Compound & Symmetry & System & Functional & Remark & Eigenvalue of A(²⁹Si) closest to zero [MHz] & Intermediate-magnitude principal value of the ²⁹Si hyperfine tensor [MHz] & Largest-magnitude principal component of A(²⁹Si) [MHz] \\
\hline
3C-silicon carbide & No. 216 & tungsten substituting for silicon (W$_{\mathrm{Si}}$), 3C polytype, charge 0, spin 1, about Td symmetry, nucleus: Si with 4 C at 1.88 to 1.89 Å, 6.18 Å from the atom with the most spin, mean of 12 alike & HSE06 hybrid DFT & the isotropic part lacks core polarization & -1.15 & -1.16 & -1.40 \\